DFT results

Task: estimate the DFT (r2SCAN) result for intermetallic ScHfRuPt (F4̄3m, No. 216).
Answer: E_f -1.0 eV per atom

Task: estimate the MACE-MPA-0 (machine-learned potential) result for Ti₆In₂O (titanium indium oxide) (P3̄m1, No. 164) (remark: doubtful: the cell is unstable against strain in DFT).
Answer: bulk modulus K 124 GPa

Q: What does DFT (LDA) give for intermetallic TaPd₂ (Immm, No. 71) ((001) plane strained biaxially by +3.6%)?
A: The min. optical phonon freq. at Γ (imag. as negative) is 104.2 1/cm.

Task: estimate the SevenNet-l3i5+D3(BJ) (machine-learned potential) result for Cl₂LiO₄Sb₃ (Amm2, No. 38).
Answer: cell volume per atom 16 Å3/atom

Q: What does GAM give for CsK₃S₂ (cesium potassium sulfide) (P4̄m2, No. 115)?
A: The min. optical phonon freq. at Γ (imag. as negative) is 53.70 1/cm.

Task: estimate the hybrid DFT (HSE06) result for Hf₂SnNbSe₈ (hafnium tin niobium selenide) (P3m1, No. 156) (remark: doubtful: it includes the strain energy of another functional's geometry).
Answer: E_f -1.1 eV per atom

Task: estimate the DFT (PBEsol) result for intermetallic Y₄NiCu₃ (P4/mmm, No. 123).
Answer: electrical resistivity at 300 K 22 μΩ-cm

Experimentally, unstrained AlSb (F-43m) has a refractive index of 3.2 (optical region). Experimentally, unstrained AlSb (cubic, F-43m) has an electronic permittivity of 10.
Task: estimate the DFT (r2SCAN) result for zincblende AlSb ((110) plane strained biaxially by -0.75%).
Answer: min. optical phonon freq. at Γ (imag. as negative) 316.5 1/cm, one-third of the trace of the high-frequency dielectric tensor 10.15 and long-wavelength refractive index n∞ averaged over polarisation directions 3.186

Task: estimate the PET-OMAD-S (machine-learned potential) result for Be4Zn4S5Se3 (R3m).
Answer: cell volume per atom 18 Å3/atom

Q: What does mBEEF give for BeCuGaS₃ (beryllium copper gallium sulfide) (Cm, No. 8) (keeping the BeCuGaSe₃ lattice)?
A: The calculated smallest valence-to-conduction band gap at the same k-point is 1.032 eV.

Q: What does DFT (r2SCAN) give for BrCl₂Cs₂Cu₂I (Amm2, No. 38) (uniaxial strain ε = +3% along [001])?
A: The strain energy per atom is 1.308 meV per atom and the uniaxial stress (+ tensile, − compressive) is 0.440 GPa.

Task: estimate the DFT (PBEsol) result for intermetallic Ti₂CuAl₃ (Cmmm, No. 65) (keeping the Ti₂PtAl₃ lattice).
Answer: electron-phonon coupling constant λ 0.201 and electron mean free path (EMFP) at 300 K 8.696 nm